Calculated properties

compound, symmetry, method, result
CaCuBi, P63mc, HSE06, energy of formation -0.62 eV/atom
Ga2AlTe3, "C2/m, No. 12", HSE06, computed least direct gap 1.96 eV
KLaSiS4, "P2_1/m, No. 11", HSE06, computed least direct gap 3.68 eV
Mn3TiO6, "R3, No. 146", r2SCAN+U, net moment 0.30 μB/atom